## Cd8SeTe7 in R3m, Cl substituting for Te (site 5 of 7), 14.3% Cl
TASK results
remark: doubtful
total spin magnetic moment of the cell: 0.111 Bohr magnetons
maximum local spin moment: 0.039 Bohr magnetons

## ilmenite NiTiO3 in R-3, Mg substituting for Ni, 1 in 8
optPBE-vdW results
remark: not the ground state
total spin magnetic moment of the cell: 14 Bohr magnetons
maximum local spin moment: 1.519 Bohr magnetons

## Li4CaSb2 in R-3m, Mn substituting for Li (11-fold site), 1 in 28
DFT-r2SCAN results
remark: doubtful: the moment doesn't fit the electron count, so bands are partly filled on this k-mesh
total spin magnetic moment of the cell: 4.75 Bohr magnetons
maximum local spin moment: 4.380 Bohr magnetons

## Mg₂InVO₆ in R3, neutral indium vacancy (Vac_In), simulation box of 40 atoms
r2SCANh results
total spin magnetic moment of the cell: 3 Bohr magnetons
maximum local spin moment: 0.630 Bohr magnetons